Simulation summary

When Rb2BiSbAl2O7 (P3m1, no. 156) is calculated with LDA (remark: doubtful: it includes the strain energy of another functional's geometry), the excess enthalpy over a mechanical mixture of P-3m1 Rb2Sb2Al2O7 and P-3m1 Rb2Bi2Al2O7 is -1.412 meV/atom.